Calculated properties

Ni6AsP (Amm2)
functional: r2SCAN
interband imaginary permittivity ε″ at 3 eV: 12
interband imaginary permittivity ε″ at 5 eV: 7.0